First-principles data

## hexagonal Fe3Mn3Si2P in P-62m, transition: Curie
PBE linear response results
Curie-Weiss temperature from linear response: 1234 K
width of the magnon spectrum calculated by linear response: 734 meV

## tetragonal Mn2LiKP2 in P4/nmm, transition: Néel
r2SCAN linear response results
Curie-Weiss temperature from linear response: -2602 K
width of the magnon spectrum calculated by linear response: 147 meV

## BaLaMn2O6 in Fm-3m, transition: Curie
PBE+U linear response results
Curie-Weiss temperature from linear response: 641 K

## Mn3Ru3BAs2 in P-62m, transition: Curie
PBE linear response results
Curie-Weiss temperature from linear response: 640 K
width of the magnon spectrum calculated by linear response: 139 meV

## orthorhombic PdTlCl3 in Cmcm, transition: Néel
r2SCAN linear response results
Curie-Weiss temperature from linear response: -256 K
width of the magnon spectrum calculated by linear response: 187 meV
linear-response magnon speed: 94.1 km s⁻¹

## hexagonal VSe (vanadium(II) selenide) in P6_3/mmc
r2SCAN linear response results
Curie-Weiss temperature from linear response: -544 K
experiment: Curie-Weiss temperature -2570 K (NiAs type (B8_1), Curie-Weiss fit above 163 K, susceptibility)

## Fe3Co2 in R-3m, transition: Curie
PBE linear response results
Curie-Weiss temperature from linear response: 2157 K
width of the magnon spectrum calculated by linear response: 1335 meV
magnon stiffness (linear response): 487 meV Å²

## D03 NiFe3, transition: Curie
PBE linear response results
Curie-Weiss temperature from linear response: 1287 K
width of the magnon spectrum calculated by linear response: 651 meV